r²SCAN-L predicts that Zr8C4O [P-4m2] (+1% biaxial strain in the (001) plane) has a density of states within about 0.4 eV of the Fermi level of 0.531 states/eV per atom.
mBJ predicts that YbSbO4 [I41/amd] (remark: doubtful) has a hole mass (harmonic mean over directions) of 2.181 m_e.
r²SCAN+rVV10 predicts that W3S2Se2Te2 [P3m1] (under 0.5 GPa) has an electron effective mass of 0.58 electron masses.
BEEF-vdW predicts that barium aluminum oxide (Ba2AlO4) [I4/mmm] has a density of states within about 0.2 eV of the Fermi level of 1.109 states/eV per atom, a shear modulus (Hill average) of 40.46 GPa, a Young's modulus (Hill average) of 104.7 GPa, an elastic constant C11 of 133.0 GPa, an elastic constant C12 of 64.16 GPa and an elastic constant C13 of 58.75 GPa.
PET-OMat-S (machine-learned potential) predicts that intermetallic TiNb2Ru4Al [R-3m] (remark: without LO-TO splitting) has a highest zone-center phonon of 286 cm⁻¹.
r²SCAN gives intermetallic Mn2Co4AlSn [R-3m] (fixed Mn2Co4AlGe cell) a calculated band gap of 0.00 eV.
r²SCAN gives Rb2KAu3Sb2 [R-3m] a volume of 33.1 Å³ per atom.
LAK gives Ge2SnSSe2 [C2] (ordered C2 structure with 56% unlike-atom pairs) (remark: doubtful: it includes the strain energy of another functional's geometry) a formation energy of -0.17 eV per atom.